Computed values

single adsorbed tungsten atom on (110)-oriented copper strained 1.5% in biaxial tension by transition-state theory on r²SCAN+rVV10 (remark: not checked against measurements; the adatom is metastable, as it's lower once it enters or rearranges the surface; functionals disagree on its spin; the prefactor is assumed, and may be tenfold off) => rate per path of exchange with a surface atom (25 °C) 2.2e+10 s⁻¹, rate per path of exchange with a surface atom (100 °C) 5.9e+10 s⁻¹
Al self-adatom on Al(111) with 25 at.% Cr in the outermost layer by transition-state theory on RPBE with PBEsol's prefactor (remark: not checked against measurements; the added element's arrangement is assumed; the prefactor is assumed, and may be tenfold off) => rate per path of exchange with a surface atom (25 °C) 1e+06 s⁻¹, rate per path of exchange with a surface atom (100 °C) 1.6e+07 s⁻¹, rate per path of exchange with a surface atom (250 °C) 3.6e+08 s⁻¹, rate per path of exchange with a surface atom (400 °C) 2.1e+09 s⁻¹
single adsorbed ruthenium atom on (111)-oriented gold strained 3% in biaxial tension by transition-state theory on RPBE with r²SCAN+rVV10's prefactor (remark: not checked against measurements; the adatom is metastable, as it's lower once it enters or rearranges the surface; probably depends on the cell's size; the prefactor is assumed, and may be tenfold off; only a scale, as the barrier is under 3 kT) => rate per path of exchange with a surface atom (100 °C) 1.8e+11 s⁻¹, rate per path of exchange with a surface atom (250 °C) 3.9e+11 s⁻¹, rate per path of exchange with a surface atom (400 °C) 6e+11 s⁻¹